TiZrAl4O10 (Amm2, No. 38), neutral Al vacancy defect (v(Al)) (site 1 of 2), periodic cell with 48 atoms; GGA-PBEsol; total spin magnetic moment of the cell 3 μ_B; largest local spin magnetic moment μ_spin 0.563 μ_B
AgTl2CrCl6 (C2/m); HSE; magnetic moment per atom 0.30 μ_B/atom
CdRb2F2Cl2 (I4/mmm, No. 139), (100)-oriented surface, d_slab = 11.4 Å; DFT-LDA; ionization energy 6.04 eV
AlIn5As4Sb2 (P1, No. 1); HSE; calculated largest Eg near the Fermi energy 0.375 eV; calculated energy separation between the highest filled and lowest empty states 0.375 eV
Al2RhNb (P4/mmm, No. 123), (110)-oriented surface, d_slab = 4.1 Å; r²SCAN+D3(BJ)-ATM; WF 4.29 eV
PdLaSi (P63/mmc, No. 194), (11-20)-oriented surface, d_slab = 8.4 Å; HSE12s; WF 3.81 eV
GaZn2Ag8 (C2/m, No. 12), (110)-oriented surface, d_slab = 7.8 Å; r²SCAN+SOC; WF 4.17 eV
BiCdBaF (P4/nmm, No. 129), (100)-oriented surface, d_slab = 4.6 Å; HSE; ionization energy 3.59 eV